Calculated properties

AgCu₅ (P4/mmm) by SevenNet-0 (machine-learned potential) => shear modulus (Hill average) 34.38 GPa, Young's modulus (Hill average) 94.70 GPa, elastic constant C11 179.7 GPa, elastic constant C12 92.03 GPa, elastic constant C13 117.6 GPa, elastic constant C33 143.7 GPa
V4CoOs3 (Im-3m) by MACE-MPA-0 (machine-learned potential) => shear modulus (Hill average) 66.02 GPa, Young's modulus (Hill average) 181.3 GPa, highest zone-centre vibration of the computed cell 241.4 cm⁻¹, energy of mixing from VCo and VOs in the Pm-3m structure -16.84 meV/atom, Poisson's ratio (Hill average) 0.373, longitudinal speed of sound in a polycrystal 5.007 km/s
MoCoNiSi3 (Pm) by MACE-MPA-0 (machine-learned potential) => shear modulus (Hill average) 56.35 GPa, Young's modulus (Hill average) 152.9 GPa, highest zone-centre vibration of the computed cell 355.4 cm⁻¹, energy of mixing from MoNi2Si3 and MoCo2Si3 in the R3m structure -5.898 meV/atom, Poisson's ratio (Hill average) 0.357, longitudinal speed of sound in a polycrystal 6.516 km/s
SrTiNiAs₂ (I4̄m2) by DFT-PBEsol => shear modulus (Hill average) 31.76 GPa, Young's modulus (Hill average) 83.08 GPa, Poisson's ratio (Hill average) 0.308, longitudinal speed of sound in a polycrystal 4.424 km/s, transverse speed of sound in a polycrystal 2.331 km/s, elastic Debye temperature 288.1 K
MgYCo₂Cu₂ (Imm2) by SevenNet-l3i5 (machine-learned potential) => shear modulus (Hill average) 44.75 GPa, Young's modulus (Hill average) 118.7 GPa, highest zone-centre vibration of the computed cell 290.3 cm⁻¹, Poisson's ratio (Hill average) 0.326, longitudinal speed of sound in a polycrystal 5.107 km/s, transverse speed of sound in a polycrystal 2.594 km/s
BaMgS₂O₈ (R3̄) by SevenNet-0+D3(BJ) (machine-learned potential) => shear modulus (Hill average) 34.98 GPa, Young's modulus (Hill average) 86.81 GPa, elastic constant C11 115.1 GPa, elastic constant C12 32.04 GPa, elastic constant C13 37.86 GPa, elastic constant C33 68.98 GPa
RbNaPb₂As₂ (Cm) by PET-MAD-S 1.6 (machine-learned potential) => shear modulus (Hill average) 14.20 GPa, Young's modulus (Hill average) 35.47 GPa, Poisson's ratio (Hill average) 0.249, longitudinal speed of sound in a polycrystal 2.693 km/s, transverse speed of sound in a polycrystal 1.556 km/s, elastic Debye temperature 162.4 K
Mg₂NbIr (F4̄3m) by PET-OMat-S (machine-learned potential) => shear modulus (Hill average) 56.81 GPa, Young's modulus (Hill average) 149.7 GPa, elastic constant C11 185.0 GPa, elastic constant C12 112.5 GPa, elastic constant C44 76.77 GPa, Poisson's ratio (Hill average) 0.317
CsPbIBr₂ (Cmc2₁) by DFT-PBEsol => shear modulus (Hill average) 6.38 GPa, Young's modulus (Hill average) 16.95 GPa, highest zone-centre vibration of the computed cell 138.7 cm⁻¹, energy of mixing from CsPbI3 and CsPbBr3 in the Cmcm structure 3.551 meV/atom, Poisson's ratio (Hill average) 0.328, longitudinal speed of sound in a polycrystal 2.185 km/s
LaPt₂ZnSi (P4/nmm) by PET-MAD-S 1.6 (machine-learned potential) => shear modulus (Hill average) 22.69 GPa, Young's modulus (Hill average) 64.04 GPa, elastic constant C11 172.5 GPa, elastic constant C12 74.67 GPa, elastic constant C13 108.6 GPa, elastic constant C33 156.4 GPa
Na₅Li₃ (Im3̄m) by PET-OMat-S (machine-learned potential) => shear modulus (Hill average) 3.44 GPa, Young's modulus (Hill average) 9.18 GPa, elastic constant C11 10.47 GPa, elastic constant C12 8.55 GPa, elastic constant C44 7.48 GPa, highest zone-centre vibration of the computed cell 196.4 cm⁻¹
Ni₈Cu (I4/mmm) by PET-OMat-S (machine-learned potential) => shear modulus (Hill average) 86.00 GPa, Young's modulus (Hill average) 225.5 GPa, elastic constant C11 338.2 GPa, elastic constant C12 94.07 GPa, elastic constant C13 164.6 GPa, elastic constant C33 266.1 GPa